DFT results

r²SCAN gives the 57Fe Mössbauer spectrum of FePdAs6 (C2/m) an isomer shift against α-iron (Fe) of 0.19 mm/s, a quadrupole splitting (Fe) of -0.28 mm/s, a field gradient Vzz (Fe) of -1.54 ×10²¹ V/m² and a field gradient's asymmetry (Fe) of 0.84.

r²SCAN gives the 57Fe Mössbauer parameters of FeSbS (Pbca, orthorhombic) an isomer shift against α-iron (Fe) of 0.33 mm/s, a quadrupole splitting (Fe) of -1.07 mm/s, a field gradient Vzz (Fe) of -6.43 ×10²¹ V/m² and a field gradient's asymmetry (Fe) of 0.14.

r2SCAN+rVV10 gives the 57Fe Mössbauer parameters of C14H14FeO7 (P21, monoclinic) an isomer shift against α-iron (Fe) of -0.18 mm/s, a quadrupole splitting (Fe) of -1.31 mm/s, a field gradient Vzz (Fe) of -7.44 ×10²¹ V/m² and a field gradient's asymmetry (Fe) of 0.61.

r²SCAN gives the 57Fe Mössbauer parameters of FeOsTe4 (P2/m, monoclinic) an isomer shift against α-iron (Fe) of 0.47 mm/s, a quadrupole splitting (Fe) of 0.31 mm/s, a field gradient Vzz (Fe) of 1.80 ×10²¹ V/m² and a field gradient's asymmetry (Fe) of 0.57.

r2SCAN+rVV10 gives the 57Fe Mössbauer parameters of C13H11FeNO (P-1, triclinic) an isomer shift against α-iron (Fe) of 0.39 mm/s, a quadrupole splitting (Fe) of 1.75 mm/s, a field gradient Vzz (Fe) of 10.4 ×10²¹ V/m² and a field gradient's asymmetry (Fe) of 0.25.

r²SCAN predicts that the 57Fe Mössbauer parameters of orthorhombic iron disulfide has an isomer shift against α-iron (Fe) of 0.25 mm/s, a quadrupole splitting (Fe) of -0.47 mm/s, a field gradient Vzz (Fe) of -2.54 ×10²¹ V/m² and a field gradient's asymmetry (Fe) of 0.81.

r²SCAN predicts that the 57Fe Mössbauer spectrum of LaFe4P12 (Im-3) has an isomer shift against α-iron (Fe) of 0.03 mm/s, a quadrupole splitting (Fe) of 0.35 mm/s, a field gradient Vzz (Fe) of 2.13 ×10²¹ V/m² and a field gradient's asymmetry (Fe) of 0.00.

r²SCAN gives the 57Fe Mössbauer parameters of Ta2FePtSn2 (I-42d, tetragonal) an isomer shift against α-iron (Fe) of -0.07 mm/s, a quadrupole splitting (Fe) of 0.13 mm/s, a field gradient Vzz (Fe) of 0.79 ×10²¹ V/m² and a field gradient's asymmetry (Fe) of 0.00.